Crystal, Space group, System, experiment, Method, Remark, Result
ScGaAl₂N₄, P4̄2m, -1.6% biaxial strain in the (001) plane, -, PBEsol, -, average volume per atom 11.5 Å^3/atom
ordered Ge₀.₅Si₀.₅O₂, Fmmm, at 8 GPa, -, PBE, doubtful, reciprocal of the direction-averaged inverse hole effective mass 1.639 m0
CoNi₃Cu₈, Pm3̄m, -3.6% biaxial strain in the (110) plane, -, PBE, -, average volume per atom 13.5 Å^3/atom
IrCoNi₂Si₄, Pm, -, -, WC, -, DOS near EF (about ±0.2 eV) 0.356 states/eV per atom
Co₃Pt₂Cu₃, P4mm, -1% biaxial strain in the (001) plane, -, EAM (force field), -, average volume per atom 11.8 Å^3/atom
Cd₃STe₂, P3̄m1, -, -, PET-OMAD-S (machine-learned potential), -, average volume per atom 24.5 Å^3/atom
Ti₃N₂O₃, Cmc2₁, +2.4% biaxial strain in the (001) plane, -, SCAN, doubtful, me* 1.80 m0
TiVO₃, R3c, -, -, PBE, -, average volume per atom 10.5 Å^3/atom
ordered AlAs₀.₅Sb₀.₅, P4̄m2, -, -, PBEsol, -, E_f -0.25 eV per atom
rock-salt HgTe, -, -, "HgTe (F-43m): longitudinal speed of sound 2.76 km/s (298 K), Debye temperature 147.5 K (calorimetric, limit T to 0 K)", PET-OMAD-S (machine-learned potential), -, "isotropic aggregate VP 2.637 km/s; speed of sound (shear waves, polycrystal) 1.272 km/s; ΘD (elastic) 141.9 K"
MgCdCu₂O₄, Pm, -, -, MACE-MPA-0 (machine-learned potential), -, "polycrystalline shear modulus in the Voigt-Reuss-Hill approximation 22.09 GPa; modulus of elasticity (Hill average) 61.94 GPa; ν_VRH 0.402; isotropic aggregate VP 5.076 km/s; speed of sound (shear waves, polycrystal) 2.054 km/s; ΘD (elastic) 294.5 K"
CrNb3S6, P6322, no spin, -, SCAN, -, DOS near EF (about ±0.4 eV) 0.423 states/eV per atom
KLiTa₂O₆, R32, -, -, PBE, -, average volume per atom 12.3 Å^3/atom
HfZr₂GeO₈, Pm, -, -, PBEsol, -, crystal density 4.011 g/cm3; average nearest-neighbour interatomic distance 1.907 Å; lattice parameter a 6.322 Å; b-axis length 3.928 Å; lattice parameter c 9.362 Å; β (conventional cell) 90.13 deg
monoclinic YNbO₄, -, -, -, SevenNet-0 (machine-learned potential), -, E_f -3.13 eV per atom
rock-salt TiC, Fm-3m, at 2.5 GPa, "TiC (fcc, Fm-3m) at ambient pressure: melting point 3160 °C", r²SCAN, -, DOS near EF (about ±0.2 eV) 0.128 states/eV per atom; melting point 3315 K